Crystal	Case	Theory	Remark	Charge state of lowest formation energy over the whole Si band gap [e]
interstitial O near the interface of SiO2 on Si(111)	0.7 Å into the Si from interface 1, bonded to 2 Si at charge 0, bonded to 2 Si at charge -2	TASK	one site in one model; shallow levels aren't counted	0.00
O interstitial near the interfaces of HfO₂ on SiO₂ on Si(001)	0.1 Å into the amorphous SiO2 from interface 2, the first interface of SiO2 with HfO2, bonded to 1 Hf + 1 O + 1 Si at charge 0, bonded to 1 Hf + 1 Si at charge -2	HSE06	one site in one model; shallow levels aren't counted; the defect moves or rebonds away from this site; its depth differs with its charge	-2
Si₄O₅N₂/Si(001) interface with a nearby oxygen vacancy	in the amorphous Si₄O₅N₂, 0.6 Å away from interface 1	HISS	one site in one model; shallow levels aren't counted	0.00